First-principles data

We ran DFT-PBEsol on Ag2Au3Cd3 (space group C2/m, no. 12) and found that its E_f is -0.14 eV/atom. When Cd5MgSr (space group I-4m2, no. 119) is calculated with DFT (LDA) (remark: doubtful: it includes the strain energy of another functional's geometry), the E_f is -0.25 eV/atom. When Ir2MgMo (space group P4/mmm, no. 123) is calculated with PET-OMAD-S (machine-learned potential), the E_f is -0.30 eV/atom. When AsGa5P2Sb2 (space group R3m, no. 160) is calculated with PET-MAD-S 1.6 (machine-learned potential), the E_f is -0.33 eV/atom. We ran SCAN on MgHfCu2 (space group P4/mmm) (remark: doubtful: it includes the strain energy of another functional's geometry) and found that its E_f is -0.16 eV/atom. When Rb3TaS2Se2 (space group Fmm2) is calculated with DFT-r2SCAN, the E_f is -1.42 eV/atom. We ran PET-OMAD-S+D3(BJ) (machine-learned potential) on W2SnS3Se3 (space group Cm) and found that its E_f is -0.47 eV/atom. We ran SevenNet-l3i5 (machine-learned potential) on FLuO3Se (space group P21/m, no. 11) and found that its E_f is -2.45 eV/atom.